Calculated properties

Q: What does SevenNet-0+D3(BJ) (machine-learned potential) give for BiInPd₂Ti₂ (I4̄2d)?
A: The formation energy is -0.38 eV/atom.

Task: estimate the DFT (PBEsol) result for an Al₂InAs₂Sb(100) slab (I4̄m2) (slab thickness = 10.6 Å).
Answer: electron affinity 4.39 eV

Task: estimate the DFT-LDA result for Br at the Te position (3-fold site) in Sn₂Te₃ (R3̄m) (1 of 21 replaced) (remark: doubtful: it includes the strain energy of another functional's geometry).
Answer: substitution energy -1.14 eV

Task: estimate the DD-RSH-CAM result for Te at the Cu position in 2H-copper aluminum dioxide (1 of 8 replaced).
Answer: computed widest gap near the Fermi level 0.580 eV, computed gap between filled and empty levels 0.000 eV, net spin moment of the cell 1 μB and largest spin moment on one atom 0.261 μB

Task: estimate the HSE06 hybrid DFT result for a neutral O vacancy (site 1 of 6) in NbZnLaBaO₆ (P1) (40-site supercell, all Δμ = 0 relative to the elemental phases).
Answer: formation energy 5.28 eV

Task: estimate the PET-OMat-S (machine-learned potential) result for Mg at the As position in famatinite-type Cu₃AsSe₄ (1 of 4 replaced).
Answer: substitution energy -1.64 eV

Task: estimate the r2SCAN-L result for As at the Sb position in Sb₂Se₂Te (R3̄m) (1 of 14 replaced) (remark: doubtful: it includes the strain energy of another functional's geometry).
Answer: substitution energy 0.33 eV

Q: What does MACE-MPA-0 (machine-learned potential) give for Cu₃Co₁₁ (P6̄m2)?
A: The elastic constant C44 is 61.50 GPa and the Poisson's ratio (Hill average) is 0.312.